bromellite (BeO), F-Li pair (FO–LiBe)
functional: r2SCAN
E(d = 2.72 Å) − E(nearest pair) for q = 0 (lowest found): 0.52 eV
E(d = 3.15 Å) − E(nearest pair) for q = 0 (lowest found): 0.62 eV
E(d = 3.16 Å) − E(nearest pair) for q = 0 (lowest found): 0.63 eV
E(d = 3.83 Å) − E(nearest pair) for q = 0 (lowest found): 0.66 eV

CdMgO2 (space group R-3m)
functional: r2SCAN
ΔE_hull: 59 meV/atom
energy of cohesion: 4.17 eV/atom
theoretical density: 6.27 g/cm^3

cubic CaF2, Ca vacancy defect (VCa)
functional: HSE06
(−1/−2) double acceptor level above the valence band: 1.84 eV
(−1/−2) double acceptor level below the conduction band: 7.61 eV

Zn2Sr2O2SeS (space group P3m1), H interstitial defect (H_i)
functional: HSE06
(+1/−1) transition level above the valence band: 2.48 eV
(+1/−1) transition level below the conduction band: 0.62 eV

CuSeO4 (space group P2_1/m), (1 2 0) surface plane, O-terminated, with O beneath
functional: r2SCAN
depth of empty surface states below the conduction band minimum: 0.38 eV
mean in-plane tensile surface stress: 0.9 N/m

ZnSn0.75Ge0.25P2 (space group I-42d), random alloy
functional: r2SCAN
atomic volume: 22 Å³/atom

Mg2HgCdS4 (space group I-42m), Cd vacancy
functional: r2SCAN with HSE06 band edges
remark: further charges may be stable
FWHM at 300 K of the luminescence from electron capture by a centre of charge -1: 0.44 eV

AlZr4C3 (space group P6_3/mmc)
functional: r2SCAN
nearest-neighbour Zr–C distance: 2.25 Å
nearest-neighbour Zr–Al distance: 3.06 Å

Zn2Ba2As2O (space group P6_3/mmc), neutral Ba vacancy defect (VBa), Wyckoff position 2a at (0, 0, 0), Ba-rich limit
functional: r2SCAN
defect formation energy: 5.0 eV

Pb4Zr3TiO12 (space group P1), F on O's site, site 1a at 0.5 0.91 0.01, in the growth that favours it most
functional: r2SCAN with HSE06 band edges
remark: further charges may be stable
midgap formation energy: -0.14 eV

MnMg6S8 (space group Fm-3m), (1 1 0) surface plane, terminated by a half-occupied layer of S, with a half-occupied layer of Mg, a half-occupied layer of S and Mg2MnS4 beneath, from the bulk band edges
functional: HSE06
CBM depth below vacuum: 4.8 eV

AgCuZnSnSe₄ (space group I-4), praseodymium substitutional on silver
functional: r2SCAN+rVV10 with HSE06 band edges
remark: further charges may be stable
zero-phonon transition energy for hole capture by the q = +1 defect: 0.54 eV
lattice reorganization energy λ (h⁺ capture, initial q = +1): 0.36 eV
mean phonon energy ħω for hole capture at q = +1: 11 meV
classical activation energy for non-radiative capture of a hole by the defect with charge +1: 0.02 eV

Pd5La3Si (space group Imma), (1 0 1) surface plane, terminated by a half-occupied layer of Pd, with La beneath
functional: r2SCAN
surface formation energy: 1.0 J m-2

Ca4P6O19 (space group P-1), interstitial Ca (Ca_i), under the most favorable growth conditions for the defect
functional: r2SCAN with HSE06 band edges
remark: further charges may be stable
defect formation energy at the valence band maximum (q = +2): -4.88 eV
defect formation energy at the valence band maximum (q = +1): 0.33 eV
defect formation energy at the valence band maximum (q = 0): 3.98 eV

BeZnSe2 (space group I-42d), H interstitial defect (H_i), under the most favorable growth conditions for the defect
functional: r2SCAN with HSE06 band edges
midgap formation energy: 2.33 eV

VSbO4 (space group I4_1md), (1 0 0) surface plane, O-terminated, with VSbO2 beneath
functional: r2SCAN
mean in-plane tensile surface stress: 1.1 N/m

Ba5Mo2O10 (space group Cc), neutral O vacancy, site 4a at 0.43 0.43 0.36, O-rich
functional: r2SCAN+U
defect formation energy: 4.1 eV

Zn3Pd2Sc (space group P6/mmm), (0001) surface plane, ScPd2-terminated, with 3 Zn beneath
functional: r2SCAN
work function: 4.3 eV

Nb2C (space group Pbcn), (0 1 0) surface plane, Nb2C-terminated, with Nb2C beneath
functional: r2SCAN
work function: 3.3 eV

PdCuBiS3 (space group P2_12_12_1), (1 0 0) surface plane, Bi-terminated, with a half-occupied layer of S, Bi, Cu, 2 Pd, Cu and 6 S beneath, from the bulk band edges
functional: HSE06
CBM depth below vacuum: 3.1 eV

SnZn2O4 (space group Cmmm), Sn-site Ni (NiSn)
functional: r2SCAN with HSE06 band edges
remark: further charges may be stable
zero-phonon transition energy for hole capture by the q = -1 defect: 1.31 eV
lattice reorganization energy λ (h⁺ capture, initial q = -1): 0.46 eV
mean phonon energy ħω for hole capture at q = -1: 53 meV
lower bound on the Huang–Rhys factor S for hole capture in charge state -1: 8.7
classical activation energy for non-radiative capture of a hole by the defect with charge -1: 0.39 eV
luminescence band maximum for radiative capture of a hole by the defect with charge -1: 0.85 eV

HfMnSb2O8 (space group Cmmm), (1 3 0) surface plane, terminated by a half-occupied layer of Sb, with 2 O beneath
functional: r2SCAN+U
outward shift δz of outer Sb atoms with respect to mid-slab: -0.32 Å

LaAs2 (space group P2_1/c), As-site Se (SeAs), on the 4e position, fractional coordinates 0.46, 0.15, 0.67
functional: r2SCAN+rVV10 with HSE06 band edges
number of unpaired electrons in the +1 charge state: 0.00
number of unpaired electrons in the 0 charge state: 1
number of unpaired electrons in the -1 charge state: 0.00

ZnBa3ON2 (space group P4/mmm), N vacancy defect (VN)
functional: r2SCAN with HSE06 band edges
remark: further charges may be stable
(+1/0) donor level above the valence band: 1.29 eV
donor ionization energy (+1/0): 0.00 eV

delta-HfN
functional: r2SCAN
E_f: -1.9 eV/atom
observed: formation enthalpy -88.2 kcal/mol, or -1.91 eV/atom (B1, 298 K)

Pb6B10O21 (space group P-1), interstitial O (O_i)
functional: HSE06
(+2/0) transition level above the valence band: 0.37 eV
(+2/0) transition level below the conduction band: 3.98 eV
acceptor ionization energy (0/−1): 1.64 eV
(0/−1) acceptor level below the conduction band: 2.72 eV
(−1/−2) double acceptor level above the valence band: 1.76 eV
(−1/−2) double acceptor level below the conduction band: 2.60 eV

Sn2Be2As3P (space group C2), (0 0 1) surface plane, As-terminated, with Sn beneath, from the bulk band edges
functional: r2SCAN
ionisation energy: 4.8 eV

Sn3Zr5B (space group P6_3/mcm), (0001) surface plane, terminated by ZrB (out of Zr2B), with Zr3Sn3 beneath
functional: r2SCAN
work function: 3.4 eV

Ba2Al2S5 (space group C2/c), (110) surface, ending in S over Ba, from the bulk band edges
functional: r2SCAN+rVV10
ionisation energy: 5.6 eV

AgIrS2O8 (space group C2/m), H interstitial defect (H_i)
functional: r2SCAN with HSE06 band edges
remark: further charges may be stable
(+1/−1) transition level above the valence band: 1.94 eV
(+1/−1) transition level below the conduction band: 1.68 eV

polar orthorhombic HfO2 (space group Pca2_1), La-Mg pair (LaHf–MgHf)
functional: PBE0
acceptor ionization energy (0/−1): 1.33 eV
(−1/−3) transition level above the valence band: 2.14 eV

Ga3Au2PdMg3 (space group P-62m), (10-10) surface plane, Mg-terminated, with Au beneath
functional: r2SCAN
mean in-plane tensile surface stress: 1.2 N/m